r2SCAN predicts that Mg5HfRh6 (space group Cmmm) has a Hf 5d PDOS per atom integrated over occupied states of 2.9, a band center ε_5d − EF of occupied Hf states of -2.89 eV, a Rh 4d PDOS per atom integrated over occupied states of 8.7 and a band center ε_4d − EF of occupied Rh states of -2.06 eV.
r2SCAN gives Nb2VAu2 (space group I4/mmm, tetragonal) a Nb–V nearest-neighbor distance of 2.76 Å and a Nb–Au nearest-neighbor distance of 2.81 Å.